compound, symmetry, method, heat of formation [eV atom⁻¹]
ordered Fe2Ga0.5Al2.5, P4/mmm, PBEsol, -0.28
K6O2Se, P-31m, HSE06, -1.03